bare Ru(0001) surface, reaction Ru(tmm)(CO)3 → Ru(tmm)(CO)2* + CO* (Ru(tmm)(CO)3 = tricarbonyl(trimethylenemethane)ruthenium) at a full inhibitor layer of butyl(dimethylamino)dimethylsilane (bound by SiMe2(nBu)(NMe2) → SiC8H20N* + ½ H2; 1.9 per nm²), less one molecule per cell,, 1.57 nm² cell by r2SCAN+rVV10 => Bader charge of the reacting C atom at the transition state 0.67 e
bare Cu(111) surface, reaction C8H20NSi* + H2O → SiMe2(nBu)(NMe2) + OH* at a full inhibitor layer of butyl(dimethylamino)dimethylsilane (bound by SiMe2(nBu)(NMe2) → SiC8H20N* + ½ H2; 1.3 per nm²), 1.48 nm² cell by r2SCAN+rVV10 => Bader charge of the reacting C atom at the transition state -1.17 e, Bader charge of the reacting N atom at the transition state -1.42 e, Bader charge of the reacting O atom at the transition state -1.20 e, Bader charge of the reacting H atom at the transition state 0.51 e
bare Co(0001) surface, reaction CoCp(CO)2 → Co(C5H5)(CO)* + CO* (CoCp(CO)2 = dicarbonyl(cyclopentadienyl)cobalt) at a full inhibitor layer of aniline (bound by aniline → C6H6N* + ½ H2; 2.0 per nm²), 1.47 nm² cell by r2SCAN+rVV10 (remark: the inhibitors move aside, over an unknown barrier) => Bader charge of the reacting C atom at the transition state 0.46 e
bare W(110), reaction Hf(MeCp)2Me2 → C14H19Hf* + H* (by C-H scission; Hf(MeCp)2Me2 = dimethylbis(methylcyclopentadienyl)hafnium) at a full inhibitor layer of (dimethylamino)trimethylsilane (bound by SiMe3(NMe2) → SiC5H14N* + ½ H2; 2.0 per nm²), less one molecule per cell,, 1.48 nm² cell by r2SCAN+rVV10 (remark: other bonds change too) => Bader charge of the reacting C atom at the transition state -0.46 e, Bader charge of the reacting H atom at the transition state -0.14 e
bare Mo(110) surface, reaction Mo(CO)6 → Mo(CO)5* + CO* at a full inhibitor layer of N,N-dimethylaniline (bound by PhNMe2 → C8H10N* + ½ H2; 2.0 per nm²), less one molecule per cell,, 1.54 nm² cell by r2SCAN+rVV10 (remark: an unconfirmed saddle) => Bader charge of the reacting C atom at the transition state 0.09 e